[r²SCAN] KBa3Al5SiO12Te (P2), (10-1) surface: surface formation energy = 1.1 J m⁻²
[r²SCAN] LaZrN2 (R-3m), (10-14) surface: surface formation energy = 1.1 J m⁻²
[optB86b-vdW] GaS2 (P-4m2), (110) surface plane (remark: perhaps lowered by a distortion): surface formation energy = 0.4 J m⁻²
[r2SCAN+rVV10] Cs4Bi2O5 (C2/m), (111) surface plane: surface formation energy = 0.3 J m⁻²
[r²SCAN] Nd2O3 (R-3c), (11-20) surface: surface formation energy = 1.1 J m⁻²
[r²SCAN] Ca3Ge2 (R-3), (02-21) surface plane (remark: may be polar): surface formation energy = 0.8 J m⁻²
[r2SCAN+rVV10] GeTe3 (Pmm2), (111) surface plane: surface formation energy = 0.3 J m⁻²
[r²SCAN] Li4Sr2CaGe2N6 (Cm), (20-1) surface: surface formation energy = 0.6 J m⁻²
[PBEsol] LiCo2Ni6Ga9As2 (P2/m), (010) surface, no spin: surface formation energy = 1.1 J m⁻²
[r²SCAN] ThIr4Pt8 (I4/mmm), (110) surface plane: surface formation energy = 1.8 J m⁻²
[r²SCAN] Pt2CuIn (P4/mmm), (221) surface plane: surface formation energy = 1.5 J m⁻²
[r²SCAN] Ti2WRu5B2 (P4/mbm), (210) surface plane: surface formation energy = 3.0 J m⁻²
[r2SCAN+U+rVV10] Li2V4O11 (P-1), (110) surface plane: surface formation energy = 0.3 J m⁻²
[r²SCAN] Sr2Ag5Zn5 (Pmmm), (010) surface plane: surface formation energy = 0.9 J m⁻²
[r²SCAN] Pb4TiIr3O14 (R-3m), (20-25) surface plane: surface formation energy = 1.1 J m⁻²
[r²SCAN] Mo2RuB2 (P4/mbm), (221) surface plane: surface formation energy = 2.8 J m⁻²